m-zirconium oxide, Ga dopant on a Zr site adjacent to a Ti dopant on a Zr site | DFT-HSE06 (remark: a level of Ga_Zr–Ti_Zr may be missing) | transition level below conduction band (-2/-3): 0.09 eV
BiIrS$_{2}$ (space group R-3m, no. 166) | DFT-r2SCAN | field gradient Vzz (Ir): 13.9 ×10²¹ V/m² | field gradient's asymmetry (Ir): 0.00
Fe$_{6}$IrNi$_{5}$ (space group Cmmm, no. 65), Mössbauer signal from 193Ir nuclei | DFT-r2SCAN | quadrupole splitting (Ir): 0.19 mm/s
Cr2B3 (space group Cmcm) | r2SCAN + SOC | magnetic anisotropy constant: 0.023 MJ/m³ | magnetic anisotropy energy: 0.0028 meV per magnetic atom
C5N2S3Cl3 (space group P21/c) | r2SCAN+rVV10 | formation energy: 0.13 eV per atom
Li$_{4}$O$_{5}$U (space group I4/m, no. 87), Co dopant on a U site, under the most favorable growth conditions for the defect | r2SCAN with HSE06 band edges | formation energy with Fermi level at valence band top (charge +1): 2.20 eV | formation energy with Fermi level at valence band top (charge 0): 3.29 eV | formation energy with Fermi level at valence band top (charge -1): 4.38 eV | formation energy with Fermi level at valence band top (charge -2): 6.29 eV | formation energy with Fermi level at valence band top (charge -3): 9.24 eV
Cl$_{2}$CrI (space group C2/m, no. 12) | r2SCAN + SOC | magnetic anisotropy constant: 0.0095 MJ/m³ | magnetic anisotropy energy: 0.0063 meV per magnetic atom
I-42d CdGeAs$_{2}$ (101) on an I-42d AgGaSe$_{2}$ (101) substrate, fit 2 | r2SCAN+rVV10 | interface dipole: -0.45 eV
Au$_{2}$InZn$_{2}$ (space group I4/mmm, no. 139) | DFT-r2SCAN | field gradient Vzz (Au): -27.5 ×10²¹ V/m² | field gradient's asymmetry (Au): 0.00 | quadrupole coupling size (Au): 363 MHz | highest NQR line (Au): 182 MHz
Pr2O2Te (space group I4/mmm), N on O's site, in the growth that favours it most | r2SCAN with HSE06 band edges (remark: further charges may be stable) | formation energy with Fermi level at valence band top (charge -1): 1.60 eV
Y3IrAg2In3 (space group P-62m) | DFT-r2SCAN | field gradient Vzz (Ir): 14.1 ×10²¹ V/m² | field gradient's asymmetry (Ir): 0.00 | quadrupole coupling size (Ir): 279 MHz | highest NQR line (Ir): 140 MHz
F$_{5}$FeSr (space group C2/c, no. 15) | r2SCAN + SOC | orbital moments (spins along b, Fe): 0.012 μB | orbital moments (spins along [1 0 0.27], Fe): 0.010 μB
MgFe2O4 (space group C2/m) | r2SCAN + SOC | orbital moments (spins along [1 0.75 0.15], Fe): 0.016 μB | orbital moments (spins along [0.16 0.37 1], Fe): 0.016 μB
Co$_{2}$Pt$_{2}$Rh$_{3}$ (space group Cmmm, no. 65) | r2SCAN + SOC | magnetic anisotropy constant: 0.17 MJ/m³ | magnetic anisotropy energy: 0.051 meV per magnetic atom
AlAsS$_{3}$ (space group C2/m, no. 12) | HSE06 + SOC | undoped Seebeck coefficient (best conducting, 900 K): -770 μV/K | undoped Seebeck coefficient (second, 900 K): 312 μV/K | undoped Seebeck coefficient (third, 900 K): -79 μV/K
FeIr$_{2}$ (space group C2/m, no. 12) | DFT-r2SCAN | field gradient's asymmetry (Fe): 0.08